Computed values

Compound, Symmetry, Method, ΔH_mix relative to CdTe (F-43m) and CdS (F-43m) [meV per atom]
Cd4TeS3, P-43m, PBE, 31.22